According to LC-ωPBE-D3(BJ)/SMD//B3LYP-D4, the aqueous cleavage of the Si-O bond of SiH-O at a corner of the cage Si4O6, whose other corners bear H (a cluster model of hydrogen silsesquioxane) by F⁻ (3 further explicit waters, etchant at 1 mol/L, associative path) (remark: this method missed its lab check) has a free energy of the pre-reaction complex with respect to the isolated reactants at 25 °C of 45.1 kJ mol⁻¹, a free energy ΔG of the reaction intermediate referenced to infinitely separated reactants (adduct, 25 °C) of 3.4 kJ mol⁻¹, a ΔG of TS2 vs. separated reactants (Si–O cleavage, 25 °C) of 8.9 kJ mol⁻¹ and a ΔG of the product complex vs. separated reactants (25 °C) of -49.1 kJ mol⁻¹.